Formula & Space group & System & Method & Remark & Result \\
\hline
LiO$_{7}$P$_{2}$Sc & #4 & holes & r2SCAN + SOC & The holes are so heavy that they may hop rather than move in bands, which the calculation assumes & Seebeck coefficient S at T = 300 K and doping concentration 1e+18 cm⁻³ 785 μV K⁻¹; Seebeck coefficient S at T = 300 K and doping concentration 1e+19 cm⁻³ 587 μV K⁻¹; Seebeck coefficient S at T = 300 K and doping concentration 1e+20 cm⁻³ 388 μV K⁻¹; Seebeck coefficient S at T = 300 K and doping concentration 1e+21 cm⁻³ 190 μV K⁻¹ \\
potassium iron chloride KFeCl$_{3}$ & #62 & - & r2SCAN+U & - & net magnetic moment μ 0.0 μB per atom \\
AlCuSeTe & #9 & holes & r2SCAN + SOC & - & peak thermoelectric power factor per relaxation time at 300 K for a thermopower magnitude of 100 μV/K or more 6.0 ×10¹⁰ W/(m K² s) \\
MnPS3 & R-3 & - & PBEsol+U & - & ε$_{inf}$ 5.95; ionic dielectric constant ε$_{ion}$ 3.38; n 2.44; linear birefringence 0.593; R (below E$_{g}$) 0.175; electronic polarizability 15.7 Å³ per formula unit \\